First-principles data

Q: What does OFR2 give for Hf<sub>6</sub>N<sub>5</sub> [C2/m, No. 12] (remark: doubtful: it includes the strain energy of another functional's geometry)?
A: The E<sub>form</sub> is -1.84 eV/atom.

Task: estimate the r2SCAN result for a (001) film of NbNi3 (about 14 Å thick).
Answer: work function φ 4.24 eV

Task: estimate the HSE06 result for a corundum-type indium sesquioxide(0001) slab (7.3 Å thick film).
Answer: VBM depth below vacuum 7.23 eV
Experiment gives In2O3 (Ia-3) an ionisation energy of 8.15 eV.

Q: What does r2SCAN give for Zn substituting for Al in In2Al2As3Sb [Amm2] (12.5% Zn)?
A: The a-axis length is 4.171 Å, the lattice constant b is 8.548 Å, the c lattice constant is 12.12 Å, the mean dopant–neighbour distance over the 4 closest atoms is 2.511 Å and the relative change in mean atomic volume is -0.341 %.